BaPtGaSn<sub>2</sub> (No. 107) by r2SCAN -> length of lattice vector a 4.791 angstrom, lattice parameter c 11.00 angstrom, mass per unit volume 8.413 g/cm³, average distance from each atom to its closest neighbor 2.778 angstrom